Calculated properties

Crystal & Space group & System & Method & Remark & Specific surface energy [J/m2] \\
\hline
ScSn3 (0001) & P63/mmc, hexagonal & slab thickness = 8.4 Å & vdW-DF-cx & doubtful: it includes the strain energy of another functional's geometry & 0.61 \\